DFT results

PtSeTe in P-3m1, trigonal, 2D slab, 1 monolayer; r2SCAN; electron affinity: 5.0 eV
Y4ScAs5 in I4/m, tetragonal, (100) surface, 9.0 Å thick; BLYP; electron affinity: 3.7 eV
Ga4NP2As in P3m1, trigonal, (11-20) surface, 3.7 Å thick; r2SCAN; electron affinity: 3.3 eV
Cs2ZnSnTe4 in I-42m, (100) surface, 18.0 Å film; HSE12s+SOC; electron affinity: 3.8 eV